First-principles data

According to r²SCAN+rVV10, an isolated slab with 6 metal-atom layers built from bulk ferroelectric Pca21 Hf₀.₅Zr₀.₅O₂ in the (100) orientation (peroxo species formed by adding 1 O to each surface of a 26 Å² cell, c-axis polarization, Hf and Zr occupying alternate cation planes) (remark: not checked against measurements) has a percent change in the distance between cation planes 1 and 2 with respect to the bulk (counting from the positively polarized surface) of 0.1 %, a percent change in the distance between cation planes 2 and 3 with respect to the bulk (counting from the positively polarized surface) of 0.7 %, a percent change in the distance between cation planes 3 and 4 with respect to the bulk (counting from the positively polarized surface) of 0.5 %, a percent change in the distance between cation planes 4 and 5 with respect to the bulk (counting from the positively polarized surface) of 0.7 % and a percent change in the distance between cation planes 5 and 6 with respect to the bulk (counting from the positively polarized surface) of 0.6 %. According to r²SCAN+rVV10, an m-ZrO₂ (1̄11) slab in vacuum (P21/c, 8 cation layers) (O → 2 F substitution, 4 per 44 Å² on each side) (remark: not checked against measurements) has a cation interlayer relaxation Δd_1,2 vs. bulk (counted from the surface inward, top and bottom averaged) of 4.9 %, a cation interlayer relaxation Δd_2,3 vs. bulk (counted from the surface inward, top and bottom averaged) of 0.1 %, a cation interlayer relaxation Δd_3,4 vs. bulk (counted from the surface inward, top and bottom averaged) of 0.2 % and a cation interlayer relaxation Δd_4,5 vs. bulk (counted from the surface inward, top and bottom averaged) of 0.1 %. According to r²SCAN+rVV10, a free-standing (101) film of 5 cation layers cut from polar orthorhombic (Pmn21) HfO2 (indexed on a 3.4 × 5.1 × 3.8 Å cell, bare, faces named by its polarization as cut) (remark: this method missed its lab check; the film left that phase as it relaxed, and what it became depends on the search) has a percent change in the distance between cation planes 1 and 2 with respect to the bulk (counting from the positively polarized surface) of 4.6 %, a percent change in the distance between cation planes 2 and 3 with respect to the bulk (counting from the positively polarized surface) of 4.6 %, a percent change in the distance between cation planes 3 and 4 with respect to the bulk (counting from the positively polarized surface) of 3.7 % and a percent change in the distance between cation planes 4 and 5 with respect to the bulk (counting from the positively polarized surface) of 7.3 %.